## amorphous gallium zinc oxide with an atomic Ga:Zn ratio of 5:1, O atom (bonded to 2 Ga and 1 Zn at 1.82 to 1.98 Å), defect-free, quenched sample 7
r²SCAN with semicore states results
remark: such values missed their lab check; a learned potential made the glass
electric quadrupole coupling constant C_Q of the O-17 nucleus: 5.56 MHz

## amorphous In-Ga-Zn oxide (In:Ga:Zn = 3:1:1), O atom (bonded to 2 In and 1 Ga at 1.83 to 2.26 Å), defect-free, quenched sample 6
LAK on r²SCAN geometries results
remark: such values missed their lab check; a learned potential made the glass; the sign means little, as η is near 1
electric quadrupole coupling constant C_Q of the O-17 nucleus: 4.29 MHz

## amorphous indium gallium oxide with an atomic In:Ga ratio of 1:2, O atom (bonded to 2 In and 1 Ga; 3.45 Å from the defect) at an O vacancy with one H 2.3 Å away (charge -1; as H on metal; the missing O was bonded to 1 In and 3 Ga; the metals nearest to the vacant site are Ga at 1.6 Å, Ga at 1.7 Å, Ga at 2.3 Å, In at 2.7 Å and Ga at 3.3 Å)
LAK on r²SCAN geometries results
remark: such values missed their lab check; a learned potential made the glass; metals trap two of the electrons, and in HSE06 such forms are almost never as stable as charge +1; the sign means little, as η is near 1
electric quadrupole coupling constant C_Q of the O-17 nucleus: -4.00 MHz

## amorphous In-Ga oxide (In:Ga = 3:1), O atom (bonded to 4 In at 2.17 to 2.53 Å), defect-free, quenched sample 6
r²SCAN with semicore states results
remark: such values missed their lab check; a learned potential made the glass
electric quadrupole coupling constant C_Q of the O-17 nucleus: 3.37 MHz

## amorphous indium gallium oxide with an atomic In:Ga ratio of 1:5, O atom (bonded to 3 Ga; 3.81 Å from the defect) at an O vacancy (charge +2; the missing O was bonded to 2 In and 2 Ga; nearest metals Ga at 1.7 Å, Ga at 2.2 Å, In at 2.5 Å, In at 2.9 Å and Ga at 3.1 Å)
r2SCAN results
remark: such values missed their lab check; a learned potential made the glass; includes a lasting rearrangement of the glass
electric quadrupole coupling constant C_Q of the O-17 nucleus: 5.06 MHz
η (EFG): 0.18

## amorphous gallium zinc oxide with an atomic Ga:Zn ratio of 1:5, O atom (bonded to 4 Zn at 1.94 to 2.02 Å), defect-free, quenched sample 3
LAK on r²SCAN geometries results
remark: such values missed their lab check; a learned potential made the glass
electric quadrupole coupling constant C_Q of the O-17 nucleus: -1.24 MHz

## amorphous indium zinc oxide with an atomic In:Zn ratio of 1:3, O atom (bonded to 1 In and 3 Zn; 3.09 Å from the defect) at two interstitial H from a split H2 (charge 0; as one H on metal and a hydroxyl; the metals nearest to either H are Zn at 1.6 Å, Zn at 1.7 Å, Zn at 2.5 Å, Zn at 2.5 Å and In at 2.7 Å)
LAK on r²SCAN geometries results
remark: such values missed their lab check; a learned potential made the glass; includes a lasting rearrangement of the glass
electric quadrupole coupling constant C_Q of the O-17 nucleus: -2.05 MHz

## amorphous gallium zinc oxide with an atomic Ga:Zn ratio of 2:1, O atom (bonded to 2 Ga and 1 Zn; 2.49 Å from the defect) at interstitial H (charge -1; as H on metal; nearest metals Ga at 1.6 Å, Zn at 2.1 Å, Zn at 2.8 Å, Ga at 2.9 Å and Zn at 3.5 Å)
LAK on r²SCAN geometries results
remark: such values missed their lab check; a learned potential made the glass; usually not the lowest form at this charge; includes a lasting rearrangement of the glass
electric quadrupole coupling constant C_Q of the O-17 nucleus: 4.96 MHz